the reaction Rh(C2H4)2(Cp)* → Rh(cyclo[CCHCHCHCH])(C2H4)2* + H* on Rh(111) precovered with 1.9 (Cp) per nm² (1.57 nm² cell) was studied in r2SCAN+rVV10//rev-vdW-DF2 (remark: the same calculation in rev-vdW-DF2 missed its lab check on clean surfaces' barriers; any barrier to entering the layer is left out; the slab's lower magnetic state isn't used), where its transition-state level on the energy profile, with the gas-phase reactant as zero equals -0.91 eV.
the reaction Ru(EtCp)(dmpd)* → Ru(CH3C(CH)CHC(CH2)CH3)(EtCp)* + H* on Ru(0001) precovered with 10.1 H per nm² (1.59 nm² cell, dmpd: 2,4-dimethylpentadienyl) was studied in optB88-vdW//rev-vdW-DF2 (remark: the same calculation in rev-vdW-DF2 missed its lab check on clean surfaces' barriers; the search may have missed a lower arrangement of the layer; any barrier to entering the layer is left out), where its transition-state level on the energy profile, with the gas-phase reactant as zero equals -0.52 eV.
Within rev-vdW-DF2, the reaction MoCp(CO)2(NO)* → MoCp(CO)2* + NO* on Mo(110) precovered with 1.1 (Cp) per nm² (1.75 nm² cell) (remark: this method missed its lab check on clean surfaces' barriers; only an estimate, as no saddle converged) is found to have a transition-state level on the energy profile, with the gas-phase reactant as zero of -5.67 eV.
Within optB88-vdW//rev-vdW-DF2, the splitting of adsorbed BH2N(C(CH3)(NCH3))(CH3) into surface-bound BH2 and N,N'-dimethylacetamidinate fragments on the (111) face of iridium (Me-amd: N,N'-dimethylacetamidinate) (remark: the same calculation in rev-vdW-DF2 missed its lab check; only an estimate, as no saddle converged; further bonds break past the saddle) is found to have a transition-state level on the energy profile, with the gas-phase reactant as zero of -1.99 eV.
Within optB88-vdW//rev-vdW-DF2, MoO2Cl2* dissociation into MoOCl2* and O* on the Si-terminated (112) surface of tetragonal MoSi2 with 4.8 preadsorbed Cl atoms per nm² (1.24 nm² cell) (remark: the same calculation in rev-vdW-DF2 missed its lab check on clean surfaces' barriers; the saddle has no imaginary mode on a rigid slab; the surface itself rearranges; the layer rearranges into a higher form than its reference, and a lower one may exist) is found to have a transition-state level on the energy profile, with the gas-phase reactant as zero of -1.86 eV and an E_TS(covered) − E_TS(clean), both relative to the gas phase of 0.69 eV.
the reaction Si3H8* → SiH3SiH2SiH2* + H* on Si-terminated C54-TiSi2(111) precovered with 10.3 Cl per nm² (1.36 nm² cell) was studied in rev-vdW-DF2 (remark: this method missed its lab check on clean surfaces' barriers; the layer has a lower arrangement that the search missed; the surface itself rearranges; counts from the reactant's rearranged layer; the top may be too high, as its layer is in a higher form than the reactant's; may include a further rebuilding of the surface), where its transition-state level on the energy profile, with the gas-phase reactant as zero equals 1.61 eV.